DFT results

Within DFT-PBEsol, orthorhombic CaAg2 (space group Imma) (+3% biaxial strain in the (010) plane, other dimensions held) (remark: without LO-TO splitting) is found to have a maximum zone-center phonon frequency (no LO-TO splitting) of 185 cm^-1.
Within MACE-MPA-0 (machine-learned potential), rhombohedral ordered AlP0.5Sb0.5 (space group R3m) (+2.25% uniaxial strain along [0001]) (remark: without LO-TO splitting) is found to have a maximum zone-center phonon frequency (no LO-TO splitting) of 406 cm^-1.
Within DFT-PBEsol, trigonal CsLiZnF6 (space group P312) (+1.5% shear strain between [11-20] and [1-100]) (remark: without LO-TO splitting) is found to have a maximum zone-center phonon frequency (no LO-TO splitting) of 464 cm^-1.
Within rVV10, rhombohedral Ag2HfI6 (space group R-3) (on the lattice of Na2HfI6) (remark: without LO-TO splitting) is found to have a maximum zone-center phonon frequency (no LO-TO splitting) of 131 cm^-1.
Within SevenNet-l3i5 (machine-learned potential), rhombohedral SrMgCu2 (space group R3m) (remark: without LO-TO splitting) is found to have a maximum zone-center phonon frequency (no LO-TO splitting) of 228 cm^-1.
ZnHg3SeTe3 (space group R3m) was studied in Stillinger-Weber (force field) (remark: without LO-TO splitting), where its maximum zone-center phonon frequency (no LO-TO splitting) equals 278 cm^-1.
Within SevenNet-l3i5 (machine-learned potential), tetragonal Mn3FeNi2 (space group P4/mmm) (+3% biaxial strain in the (110) plane, other dimensions held) (remark: doubtful: it relaxed to a cell whose proportions differ from the given one's by over 8%; without LO-TO splitting) is found to have a maximum zone-center phonon frequency (no LO-TO splitting) of 247 cm^-1.
tetragonal BaAuIn3 (space group I4mm) (+2% biaxial strain in the (110) plane) was studied in PET-MAD-S 1.6 (machine-learned potential) (remark: without LO-TO splitting), where its maximum zone-center phonon frequency (no LO-TO splitting) equals 143 cm^-1.